DFT results

r2SCAN+rVV10 run on Cs2Ca6Au2PbSb3 (I4mm) finished: elongation of the Wulff polyhedron = 1, particle flatness (Wulff model) = 3.28, area fraction of the dominant facet family in the Wulff shape = 59 %, average surface energy γ_avg of the Wulff particle = 0.38 J/m2, formation energy of a 5 nm nanoparticle = -0.787 eV atom⁻¹, equilibrium morphology sphericity = 0.74
r2SCAN+rVV10 run on TiV2MoO10 (P21) finished: average volume per atom = 15 Å^3/atom